Calculated properties

Sr3CrN3 (No. 176), Fe_Cr, substituted fraction x = 1/4 by DFT-PBEsol → electronic DOS in a window of about ±0.4 eV centered on the Fermi energy 0.312 states/eV per atom, spin polarisation near the Fermi level -5.43 %, total spin moment per cell 1.911 μB, highest spin moment of any atom 1.509 μB
Lu2Zn17 (No. 166) by DFT-r2SCAN → electronic DOS in a window of about ±0.4 eV centered on the Fermi energy 0.211 states/eV per atom
MnP-type nickel monosilicide, As_Si, doped with 25% arsenic by DFT-PBEsol → electronic DOS in a window of about ±0.4 eV centered on the Fermi energy 0.369 states/eV per atom
NbV2WSi8 (No. 47) by DFT-PBE → electronic DOS in a window of about ±0.4 eV centered on the Fermi energy 0.342 states/eV per atom
hcp copper, H_i[0], supercell size: 36 atoms by DFT (LDA) → electronic DOS in a window of about ±0.4 eV centered on the Fermi energy 0.306 states/eV per atom
TaTi2Si3C6 (P3m1), N substituting for C (site 5 of 6), 16.7% N by DFT (LDA) (remark: doubtful) → electronic DOS in a window of about ±0.4 eV centered on the Fermi energy 0.193 states/eV per atom
HfZrTi3N5 (Imm2) by DFT-PBEsol → electronic DOS in a window of about ±0.4 eV centered on the Fermi energy 0.406 states/eV per atom, enthalpy of mixing ΔH_mix from the Immm end members HfZr4N5 and HfTi4N5 32.12 meV/atom
SrCaCu2O4 (No. 139), Au_Cu, doped with 12.5% gold by DFT-PBE → electronic DOS in a window of about ±0.4 eV centered on the Fermi energy 0.188 states/eV per atom
RhCd2 (No. 123), biaxially strained by -0.8% in the (001) plane by DFT-PBE → electronic DOS in a window of about ±0.4 eV centered on the Fermi energy 0.354 states/eV per atom
IrRu3 (Imm2) by DFT-PBE → electronic DOS in a window of about ±0.4 eV centered on the Fermi energy 0.811 states/eV per atom
MnNi3Al2 (No. 123), Pd_Ni (next to 8 Al), substituted fraction x = 1/12 by DFT-r2SCAN → electronic DOS in a window of about ±0.4 eV centered on the Fermi energy 0.482 states/eV per atom, spin polarisation near the Fermi level -27.42 %, total spin moment per cell 18.76 μB, highest spin moment of any atom 3.825 μB
Pt2Y (Fd-3m), neutral N interstitial, 24-atom cell by DFT (LDA) → electronic DOS in a window of about ±0.4 eV centered on the Fermi energy 0.566 states/eV per atom
ZrN (zirconium mononitride) (No. 194) by DFT (LDA) → electronic DOS in a window of about ±0.4 eV centered on the Fermi energy 0.258 states/eV per atom
WMoN2 (No. 26), V_Mo[0], supercell size: 32 atoms by optB88-vdW → electronic DOS in a window of about ±0.4 eV centered on the Fermi energy 0.385 states/eV per atom
NbTiAl10 (No. 149) by DFT (LDA) → electronic DOS in a window of about ±0.4 eV centered on the Fermi energy 0.617 states/eV per atom
InBNSb (P3m1), under -1.2% of biaxial strain in the (0001) plane (on the ordered crystal's own axes) by DFT-r2SCAN → electronic DOS in a window of about ±0.4 eV centered on the Fermi energy 0.120 states/eV per atom